Relaxed structures from a DFT study of the reaction Zr-O + NH3 → Zr-NH2 + H-O of one molecule with one Zr-O bond in amorphous Zr2Al2O7

They can include metastable forms, forms that only their symmetry keeps from distorting, and reference structures, such as a clean host or a free molecule. Many lattices were held, and may come from another functional. Learned potentials proposed many of the starting structures, and made any amorphous part.

A cell of the film after the reaction (20 Al, 3 H, 1 N, 70 O and 20 Zr atoms), relaxed in r2SCAN+rVV10:
114
Lattice="10.7148 -0.112 -0.1172 -0.1106 10.9551 0.1812 -0.1167 0.1838 10.5795" pbc="T T T"
O 4.747 4.155 0.047
O 9.45 2.421 0.065
O 9.272 7.187 0.056
Al 8.442 8.788 0.063
O 4.916 0.756 0.234
Zr 9.851 0.391 0.444
O 7.786 10.608 0.438
O 7.01 5.452 0.47
O 1.408 7.508 0.451
O 9.573 4.923 0.82
Zr 3.011 0.402 1.13
O 3.394 9.041 1.088
O 2.725 5.214 1.242
Al 8.4 6.237 1.315
O 0.887 3.224 1.35
Al 5.499 5.036 1.358
O 4.735 6.615 1.451
O 7.567 7.994 1.569
O 0.936 10.916 1.555
O 7.59 3.082 1.679
Zr 5.361 8.428 1.815
O 9.558 9.412 1.94
Zr 9.644 3.352 2.149
Zr 2.627 7.141 2.154
O 9.934 1.265 2.298
O 3.307 2.225 2.256
H 6.599 10.752 2.302
Zr 2.226 3.931 2.729
Al 0.433 9.778 2.798
O 6.218 10.05 2.866
O 5.461 4.357 2.965
O 8.335 5.456 2.965
H 7.035 6.71 3.265
O 1.564 8.582 3.311
O 2.947 10.916 3.396
H 5.532 6.606 3.539
N 6.269 7.328 3.54
O 4.021 8.18 3.471
Zr 8.263 9.016 3.509
Zr 6.747 3.001 3.554
O 0.318 4.258 3.584
O 5.504 1.425 3.685
O 2.456 5.835 3.752
O 8.035 0.115 3.883
Al 3.608 1.53 3.92
Al 9.546 0.94 3.977
O 8.947 2.704 4.079
O 10.362 10.187 4.205
Al 2.996 9.385 4.312
O 2.271 2.778 4.577
Al 8.433 5.905 4.626
O 9.218 7.507 4.635
Al 6.165 10.866 4.589
O 4.652 9.898 5.164
O 7.205 9.118 5.342
Zr 0.09 3.516 5.425
O 10.55 1.178 5.503
Al 2.457 6.006 5.533
O 6.864 3.329 5.604
O 6.935 6.065 5.552
Zr 5.524 7.799 5.567
O 3.844 1.362 5.691
O 9.518 5.053 5.688
O 3.983 4.821 5.839
O 2.008 9.744 5.863
O 3.508 7.467 6.018
Al 0.341 10.456 5.999
O 6.567 0.534 6.073
O 1.518 4.631 6.241
O 1.127 7.216 6.154
Al 10.14 7.457 6.226
Zr 3.051 3.099 6.671
Zr 5.804 4.792 6.708
O 9.798 9.195 6.689
Al 2.282 8.343 7.029
O 9.361 2.961 7.073
Zr 4.496 10.889 7.116
O 5.744 9.095 7.218
Zr 7.231 2.113 7.343
Zr 7.736 9.813 7.319
Al 10.319 1.438 7.437
Al 9.104 4.827 7.433
O 5.251 2.886 7.479
O 5.538 6.619 7.525
O 8.724 0.609 7.615
O 1.232 2.523 7.648
O 9.598 6.607 7.695
O 0.685 11.011 7.716
O 3.495 1.252 8.131
O 7.438 4.442 8.054
O 3.515 9.179 8.229
O 6.133 0.309 8.364
O 3.408 4.145 8.541
O 1.146 8.273 8.578
Al 1.873 1.07 8.796
Zr 5.304 8.051 8.883
O 7.476 8.687 8.985
Al 0.383 9.828 8.988
O 9.735 4.561 9.073
O 0.088 1.395 9.417
O 6.739 2.428 9.536
Zr 4.551 2.632 9.481
O 1.386 5.242 9.624
O 3.576 7.084 9.619
Zr -0.07 6.67 9.699
O 9.737 9.814 9.876
O 1.87 10.421 9.876
Zr 0.544 3.405 9.98
Al 3.155 5.342 9.982
Al 2.536 8.663 10.01
Al 6.2 0.113 10.102
O 2.426 2.123 10.22
Zr 7.887 4.006 10.16
O 5.533 9.353 10.485

A cell of the film after the gas was taken out (20 Al, 70 O and 20 Zr atoms), relaxed in r2SCAN+rVV10:
110
Lattice="10.7148 -0.112 -0.1172 -0.1106 10.9551 0.1812 -0.1167 0.1838 10.5795" pbc="T T T"
O 9.478 2.508 0.033
O 4.975 0.839 0.14
O 8.947 7.329 0.17
O 7.851 10.672 0.221
Zr 9.902 0.38 0.441
O 1.473 7.618 0.512
O 6.961 5.456 0.568
O 9.585 5.113 0.897
O 3.684 9.132 0.962
Zr 3.09 0.473 1.065
O 2.89 5.288 1.202
O 0.908 3.34 1.282
Al 5.347 5.142 1.316
O 1.113 0.024 1.356
Al 8.27 6.259 1.503
O 7.608 3.051 1.585
O 4.833 6.76 1.666
Zr 5.586 8.599 1.826
O 9.617 9.467 1.964
O 3.336 2.278 2.12
Zr 9.676 3.406 2.115
Zr 2.815 7.193 2.155
O 9.868 1.287 2.264
O 7.472 7.617 2.458
Zr 2.281 3.991 2.68
O 5.278 4.295 2.834
Al 0.533 9.813 2.756
O 8.259 5.122 3.038
O 6.464 9.959 2.987
O 3.223 0.053 3.129
O 1.778 8.707 3.256
Zr 6.783 3.241 3.44
O 5.607 1.575 3.593
O 0.358 4.232 3.578
O 4.264 8.199 3.592
Zr 8.413 9.105 3.567
O 2.466 5.925 3.72
Al 3.752 1.656 3.821
Al 9.619 0.991 3.986
O 8.963 2.715 4.053
Al 6.307 0.066 4.251
O 8.181 0.062 4.281
Al 3.118 9.515 4.274
O -0.148 10.44 4.277
O 2.584 2.964 4.447
Al 8.264 6.025 4.516
O 9.313 7.455 4.583
O 6.581 6.164 5.077
O 4.714 10.036 5.095
Zr 10.563 3.559 5.316
O 7.253 8.797 5.321
Zr 5.417 7.905 5.446
Al 2.421 6.054 5.522
O -0.076 1.433 5.614
O 3.847 1.403 5.624
O 6.875 3.417 5.561
O 9.249 5.145 5.722
O 3.921 4.905 5.907
O 2.125 9.813 5.872
O 6.499 0.621 6.006
Al 0.444 10.535 5.972
O 1.429 4.649 6.124
O 1.131 7.271 6.142
O 3.509 7.478 6.105
Al 10.143 7.506 6.216
O 9.853 9.273 6.529
Zr 2.998 3.134 6.578
Zr 5.795 4.885 6.594
Zr 7.722 9.92 6.992
O 9.342 3.066 7.141
Al 2.288 8.386 7.05
O 5.663 9.175 7.098
Zr 4.476 10.949 7.072
Zr 7.214 2.19 7.244
Al 10.318 1.501 7.417
O 8.714 0.696 7.482
O 5.211 3.02 7.452
Al 9.044 4.959 7.507
O 5.698 6.681 7.483
O 1.193 2.608 7.703
O 9.652 6.692 7.746
O 0.705 11.067 7.698
O 3.45 1.344 8.049
O 7.373 4.525 8.042
O 6.11 0.335 8.338
O 3.55 9.232 8.286
O 3.219 4.195 8.522
O 7.612 8.715 8.525
O 1.189 8.328 8.595
Al 1.86 1.136 8.778
Zr 5.375 8.105 8.791
Al 0.434 9.881 8.98
O 9.647 4.699 9.157
O 0.071 1.404 9.415
Zr 4.428 2.757 9.408
O 6.763 2.451 9.499
O 3.652 7.137 9.625
O 1.288 5.409 9.688
Zr 10.515 6.703 9.768
O 9.773 9.744 9.838
Zr 0.518 3.49 9.903
Al 3.099 5.438 9.904
O 1.908 10.488 9.874
Al 6.447 0.738 10.012
Al 2.607 8.72 9.976
O 2.43 2.181 10.182
Zr 7.849 4.098 10.193
Al 8.121 9.069 10.197
O 4.66 4.47 10.467
O 6.268 8.752 10.558
